RPBE predicts that an isolated Ge adatom on Fe(100) has a shortest adatom–Fe bond length at the saddle point of the hop with the lowest activation energy of 2.31 Å, a Δz from the clean surface's topmost atom, at the saddle point of the hop with the lowest activation energy of 1.21 Å, a Bader charge at the saddle point for the most favorable hop of -0.21 e and an unsigned Hirshfeld spin moment of the adatom in the transition state for the easiest hop of 0.20 μB.